Computed values

a-InGaO (In:Ga = 1:2), O atom (bonded to 3 Ga; 2.33 Å from the defect) at an O vacancy holding one H (charge -1; as H on metal; the missing O was bonded to 2 Ga; nearest metals Ga at 1.4 Å, Ga at 1.7 Å, Ga at 2.6 Å, In at 2.9 Å and In at 3.5 Å) by LAK on r2SCAN geometries (remark: such values missed their lab check; a learned potential made the glass; metals trap two of the electrons, and in HSE06 such forms are almost never as stable as charge +1) → quadrupole coupling C_Q of ¹⁷O 4.14 MHz